formula	space group	system	method	result
trigonal HfZr2Se3Te3	P3m1	-	HSE12	DOS within ~0.4 eV of EF 0.103 states/eV per atom
trigonal ZrNb2MoN4	P3m1	v_{N}^0 center (next to 3 Mo and 3 Nb), 32-site supercell	DFT-HSE06	DOS within ~0.4 eV of EF 0.325 states/eV per atom
cubic Laves phase TaCo2	-	Mo_{Co} center, site fraction 1/16	DFT-PBEsol	ΔE_sub 0.7 eV
monoclinic ordered Mg0.5Zn0.5Se0.25Te0.75	Pm	Bi_{Se} center, site fraction 1/4	HLE16	calculated largest gap near EF 1.294 eV; calculated HOMO-LUMO energy gap ΔEHL 0.000 eV